When BuOH adsorbed on Co(0001), with a full layer of H in fcc hollows (coverage 1.19 per nm², intact) is calculated with vdW-DF2 (remark: not checked against measurements), the E_ad (negative values indicate attraction to the surface) is -0.43 eV.